Simulation summary

| Compound | Symmetry | Case | measured | Functional | Result |
|---|---|---|---|---|---|
| CoPd3Ge2Si2 | Pm | - | - | r²SCAN | a-axis length 5.619 angstrom; b 3.392 angstrom; unit cell dimension c 6.119 angstrom; crystal density 8.252 g cm⁻³; avg. NN distance r_NN 2.396 angstrom; lattice parameter β (conventional cell) 90.52 deg |
| beta-brass (CuZn) | - | - | a = 2.951 Å (CsCl type (B2)), density = 8.32 g/cm³ (zhanghengite, calculated from X-ray cell) | GGA-PBEsol | a-axis length 2.913 angstrom; crystal density 8.659 g cm⁻³; avg. NN distance r_NN 2.523 angstrom |
| orthorhombic TaNBr | Cmmm | - | - | GGA-PBE | a-axis length 6.763 angstrom; b 9.748 angstrom; unit cell dimension c 3.183 angstrom; crystal density 8.701 g cm⁻³; avg. NN distance r_NN 2.248 angstrom; shortest bond length from Ta to its first coordination sphere 2.025 angstrom |
| rhombohedral ScMnNi4In2 | R-3m | (0001)-plane biaxial strain: -0.75% | - | GGA-PBE | a-axis length 4.333 angstrom; unit cell dimension c 21.51 angstrom; crystal density 8.036 g cm⁻³; avg. NN distance r_NN 2.622 angstrom; shortest bond length from Ni to its first coordination sphere 2.613 angstrom; longest Ni–X distance (X = first-shell neighbor) 3.168 angstrom |